1. LaIrNi<sub>2</sub> [R3m, rhombohedral]: DFT-PBEsol lowest ω<sub>opt</sub>(Γ) (< 0 if imaginary) 42.11 cm⁻¹
2. Zr<sub>8</sub>Rh [I4/mmm, tetragonal]: HSE12s cell volume per atom 21.7 Å³/atom